Task: estimate the r2SCAN result for LiNb13O33 (C2/m, monoclinic) (+1.5% shear, axes [100] and [010]).
Answer: shear stress τ 0.268 GPa

Q: What does PBEsol give for T′-La2CuO4 (I4/mmm) (+1.2% shear strain between [100] and [001]) (remark: doubtful)?
A: The shear stress τ is 0.570 GPa.